DFT results

Formula  Symmetry  Case  Theory  Remark  Result
trigonal Ni2HfZrS6  P3m1, trigonal  -  r²SCAN+rVV10  -  formation energy -1.22 eV atom⁻¹
FeCoPd2Pt2  Amm2  -  DFT (r2SCAN)  -  V/N 14.1 Å³ per atom
monoclinic Bi2Sn2O5  P21, monoclinic  -  r²SCAN+rVV10  -  formation energy -1.50 eV atom⁻¹
tetragonal LaFeCoP2  I-4m2, tetragonal  -  DFT-PBEsol  -  G 84 GPa; Young's modulus E 209 GPa
hexagonal MnAlB4  P6/mmm, hexagonal  -  DFT (r2SCAN)  -  net magnetic moment μ 0.00 μ_B/atom
orthorhombic V2SiO4  Imma, orthorhombic  (120) facet  r²SCAN+U  -  work function 3.93 eV
NiRh2Sb3  P-6m2  -  r²SCAN+rVV10  -  volumetric mass density 9.53 g/cm3; energy relative to competing phases 10 meV per atom; crystal binding energy relative to isolated atoms 4.59 eV atom⁻¹; density of states at the Fermi level 0.45 per eV per atom
ScRuN  P4/mmm  -  DFT (r2SCAN)  -  formation energy -1.22 eV atom⁻¹
VRu3Si2  Cmcm  element: Ru  DFT (r2SCAN)  -  site-to-site spread (max − min) in ⁹⁹Ru Mössbauer isomer shift 0.05 mm/s; quadrupolar coupling (⁹⁹Ru) 0.15 mm/s
Cd2FeOsO6  P21/c  -  r²SCAN+U  the magnetic order is undecided  largest local moment 3.97 Bohr magnetons; net magnetization 0.00 T
monoclinic Sc3AsSe6  C2/m, monoclinic  -  r²SCAN+rVV10  -  volumetric mass density 4.68 g/cm3; energy relative to competing phases 25 meV per atom; crystal binding energy relative to isolated atoms 4.68 eV atom⁻¹
orthorhombic CaMnHf2Se6  Cmc21, orthorhombic  -  DFT (r2SCAN)  -  volumetric mass density 6.31 g/cm3; energy relative to competing phases 93 meV per atom; crystal binding energy relative to isolated atoms 4.81 eV atom⁻¹
trigonal Mg6Ti8N9  P-3m1, trigonal  -  DFT (r2SCAN)  -  calculated Eg 0.00 eV
cubic Ru3Rh  Pm-3m, cubic  -  DFT (r2SCAN)  -  formation energy 0.09 eV atom⁻¹
hexagonal Li6Tc3N6HF2  P63/mcm, hexagonal  -  hybrid DFT (HSE06)  -  calculated Eg 1.08 eV
tetragonal ordered PdSe0.5S0.5  P42/mcm, tetragonal  -  r²SCAN+rVV10  -  formation energy -0.38 eV atom⁻¹
orthorhombic HgZn2O3  Pmn21, orthorhombic  -  r²SCAN+rVV10  -  V/N 12.7 Å³ per atom
BaAl3Ge  I4mm  -  DFT (r2SCAN)  -  net magnetic moment μ 0.00 μ_B/atom
orthorhombic Cr3CAs  Cmcm, orthorhombic  -  DFT-PBEsol  -  calculated Eg 0.00 eV
Al2TiS4  P31m  -  r²SCAN+rVV10  -  volumetric mass density 2.76 g/cm3; energy relative to competing phases 82 meV per atom; crystal binding energy relative to isolated atoms 4.83 eV atom⁻¹
trigonal Na4Mn3SiO7  P3, trigonal  -  r²SCAN+U  -  μ₀M (noncollinearity allowed) 0.00 T; net magnetic moment per magnetic atom with unconstrained spin directions 0.00 Bohr magnetons
tetragonal MnAu  P4/mmm, tetragonal  -  DFT (r2SCAN)  -  volumetric mass density 12.72 g/cm3; energy relative to competing phases -12 meV per atom; crystal binding energy relative to isolated atoms 3.67 eV atom⁻¹; density of states at the Fermi level 0.34 per eV per atom
rhombohedral YNb3O6  R32, rhombohedral  -  hybrid DFT (HSE06)  -  calculated Eg 2.08 eV
tetragonal Ga2Te  P4/nmm, tetragonal  -  r²SCAN+rVV10  -  formation energy -0.05 eV atom⁻¹
Li2Nb3O3  Amm2  -  DFT (r2SCAN)  -  V/N 11.8 Å³ per atom
cubic Cr3Sb  Pm-3n, cubic  -  DFT (r2SCAN)  -  largest local moment 3.41 Bohr magnetons; net magnetization 0.00 T; magnitude of the spin polarisation of the Fermi-level density of states 0.00 %; energy change from FM to the most stable non-FM ordering -375 meV per magnetic atom
MgZr2SnO6  P21/m  -  r²SCAN+rVV10  -  volumetric mass density 5.54 g/cm3; energy relative to competing phases 46 meV per atom; crystal binding energy relative to isolated atoms 6.57 eV atom⁻¹
LaMnFeCrN4  Pmm2  -  r²SCAN+rVV10  -  V/N 10.9 Å³ per atom
NbPd3Te3  P21/m  -  r²SCAN+rVV10  -  volumetric mass density 8.13 g/cm3; energy relative to competing phases 72 meV per atom; crystal binding energy relative to isolated atoms 4.34 eV atom⁻¹; density of states at the Fermi level 0.39 per eV per atom
monoclinic Zn2O(CN2)  C2/c, monoclinic  -  r²SCAN+rVV10  -  volumetric mass density 4.28 g/cm3; energy relative to competing phases 34 meV per atom; crystal binding energy relative to isolated atoms 4.55 eV atom⁻¹
cubic NaCu3Zn2Ru2O12  Pn-3, cubic  -  r²SCAN+U  -  formation energy -1.15 eV atom⁻¹
monoclinic CuNiMoO5  C2/c, monoclinic  -  DFT (r2SCAN)  -  formation energy -1.47 eV atom⁻¹